r2SCAN+rVV10 run on (111) surface of silicon with one H atop every top-layer Si atom, etch step (*Si)GeBr3 + HF(g) → *SiH + GeBr3F(g) (HF breaking the last Ge-Si back bond), A = 1.15 nm² per surface cell finished: new silicon–hydrogen bond length in the product = 1.50 Å